{"formula": "α-aluminum(III) oxide", "sg": "R-3c, #167", "case": "C–vacancy defect pair (C_Al–V_Al), C1 defect of charge +2, with weakly broken C3 symmetry", "xc": "RPBE at r2SCAN's lattice", "remark": "the ground state's spin is unsure", "interatomic distance d_C–O from the defect C, averaged over 3 adjacent O atoms [angstrom]": 1.296}
{"formula": "interphase-boundary diffusion of S along coincidence-matched Mo(110)/Ti-terminated TiN(111)", "case": "domain-matched at 14:13 surface unit cells, 0.8° twist, TiN carrying strains of 0.2% and -2.7%", "xc": "PBEsol", "remark": "the same calculation in r2SCAN missed its lab check; an idealized interface", "relative energy of substitutional S, referenced to the most stable S state there [eV]": 0.00, "excess energy of interstitial or interstitialcy S over the most favorable S state there [eV]": 0.01}
{"formula": "4H-carborundum", "case": "Al–B defect pair (Al_Si–B_Si), 4H polytype, charge -1, spin 1/2, on the hexagonal site of Si and the quasi-cubic site of Si, about Cs symmetry, nucleus: C with 3 Si at 1.86 Å, with the most spin", "xc": "r2SCAN on HSE06 geometries", "remark": "in a test radical the isotropic part was over 25% off the all-electron value", "isotropic HFCC for ¹³C [MHz]": 131, "anisotropic ¹³C HFC A_aniso (A∥ = A_iso + 2A_aniso) [MHz]": 55.6}
{"formula": "zincblende SiGe", "sg": "F-43m, #216", "case": "Zn in an interstitial position, an ordered alloy, charge +1, spin 1/2, about Td symmetry, nucleus: Ge with 4 Si at 2.40 to 2.47 Å and 1 Zn at 2.83 Å, 2.83 Å from the atom with the most spin, mean of 6 alike", "xc": "DD-PBE0 on HSE06 geometries", "remark": "the isotropic part lacks core polarization", "a_iso(⁷³Ge) [MHz]": -12.6, "⁷³Ge dipolar hyperfine constant T (A∥ = a_iso + 2T) [MHz]": -0.38}